Simulation summary

Calculations on extra In atom at an interstitial site near the amorphous Al<sub>2</sub>O<sub>3</sub>/amorphous InGa<sub>3</sub>Zn<sub>2</sub>O<sub>8</sub> interface (4.9 Å into the amorphous Al2O3 from interface 2, bonded to 5 O at charge +3, bonded to 2 O at charge +1) with HISS (remark: one site in one model; one charge is only metastable; includes a wider rearrangement of the stack; the defect moves or rebonds away from this site; the same calculation in HSE06 missed its lab check) yield an ε(+3/+2) − E<sub>VBM</sub>, a-InGa<sub>3</sub>Zn<sub>2</sub>O<sub>8</sub> of 3.89 eV.

Calculations on extra O atom at an interstitial site near the amorphous HfO<sub>2</sub>/amorphous InGa<sub>3</sub>Zn<sub>2</sub>O<sub>8</sub> interface (0.0 Å into the amorphous HfO2 from interface 2, bonded to 2 O at charge +2, bonded to 2 Hf + 1 In + 1 Zn at charge -2) with HSE06 (remark: one site in one model; the glass itself may hold the carrier; its depth differs with its charge; this method missed its lab check) yield an ε(+2/+1) − E<sub>VBM</sub>, a-InGa<sub>3</sub>Zn<sub>2</sub>O<sub>8</sub> of 0.39 eV, an E<sub>CBM</sub>(a-InGa<sub>3</sub>Zn<sub>2</sub>O<sub>8</sub>) − ε(+2/+1) of 2.47 eV, an ε(+2/+1) − E<sub>VBM</sub>, a-HfO<sub>2</sub> of 0.32 eV and an E<sub>CBM</sub>(a-HfO<sub>2</sub>) − ε(+2/+1) of 5.23 eV.